DFT (PBEsol) predicts that ZrCoHg in P-62m has a ΔE_f of -0.19 eV per atom.
SevenNet-0 (machine-learned potential) predicts that MoTa3W2 in Cmmm, #65 has a ΔE_f of -0.23 eV per atom.
DFT-LDA predicts that Nb2PtZr in Ama2, #40 (remark: doubtful: it includes the strain energy of another functional's geometry) has a ΔE_f of -0.48 eV per atom.
PET-OMat-S (machine-learned potential) gives Ag5CuAu in P2/m a ΔE_f of 0.00 eV per atom.
r2SCAN+SOC gives RuIr2Si2 in P-3m1 (remark: doubtful: it includes the strain energy of another functional's geometry) a ΔE_f of -0.57 eV per atom.
PET-OMat-S (machine-learned potential) predicts that SiTaW in P-62m, #189 has a ΔE_f of -0.40 eV per atom.
DFT-LDA gives AlPt5 in C2/m, #12 (remark: doubtful: it includes the strain energy of another functional's geometry) a ΔE_f of -0.43 eV per atom.
optPBE-vdW gives CaHfNi2 in P4/mmm, #123 a ΔE_f of -0.37 eV per atom.